ordered In0.75Ga0.25As0.5Sb0.5 (P3m1, trigonal)
functional: PBEsol
remark: doubtful: it includes the strain energy of another functional's geometry
mixing energy relative to Ga2AsSb and In2AsSb in the P3m1 structure: -2.926 meV per atom

In3Ga5Se8 (Cm)
functional: PET-OMAD-S+D3(BJ) (machine-learned potential)
ΔEf: -0.47 eV atom⁻¹